Computed values

[rev-vdW-DF2] α-cristobalite SiO2(101) slab bearing 4.9 single silanols (≡Si-OH) per square nanometer of surface, band of the Si-O stretch of O bonded to Mo and Si (mixed with the Mo-O stretch of O bonded to Mo and Si; one mode per cell) at the reacting site after the step O-Mo(NMe2)3* → O-MoH(NMe2)2* + MeN=CH2 (earlier: Mo(NMe2)4 binds at O-H and loses NMe2 as HNMe2), supercell cross-section 1.6 nm² (remark: not checked against measurements; the product may have lower forms): infrared intensity per cell for polarization perpendicular to the surface = 370 km/mol